compound  space group  case  functional  result
Ge7C  P-3m1, trigonal  -  LDA  D(E) averaged from about 0.4 eV below to about 0.4 eV above EF 0.121 states/eV per atom
hexagonal MoP(11-20)  -  film thickness 9.7 Å  LDA  workfunction 4.85 eV